First-principles data

Compound; Symmetry; Case; Method; Remark; Result
MnAu4Ag intermetallic; P4/mmm; Mo at the Mn position (Mo_Mn), substituted fraction x = 1/4; rMS-RPBEl; not the ground state; "DOS near EF (about ±0.4 eV) 0.477 states/eV per atom; spin polarization P close to the Fermi level -1.80 %; net magnetic moment of the simulation cell (spin only) 13.76 μ_B; largest local magnetic moment (spin contribution) 4.207 μ_B"
Zr2VAl3 intermetallic; R-3m; -; HSE06; -; DOS near EF (about ±0.4 eV) 0.612 states/eV per atom